{"compound": "MgCo2Si4O10F2", "space_group": "C2/m", "method": "r²SCAN+U+rVV10", "remark": "the magnetic order is undecided", "magnetization M [μB per atom]": 0.3}
{"compound": "NbMoO2", "space_group": "Cmc21", "method": "r2SCAN", "remark": "the magnetic order is undecided", "maximum atomic magnetic moment μ_max [μB]": 0.48, "spontaneous magnetization [T]": 0.16, "magnitude of the spin polarisation P at the Fermi energy [%]": 34, "energy of the lowest non-ferromagnetic order relative to the ferromagnetic state [meV per magnetic atom]": 1}
{"compound": "SrScZrN3", "space_group": "Imm2", "method": "r2SCAN", "enthalpy of formation [eV per atom]": -1.7}
{"compound": "Li8MnCr(PO4)2P2", "space_group": "P-4", "system": "(001) face", "method": "r2SCAN", "surface formation energy [J/m²]": 0.9}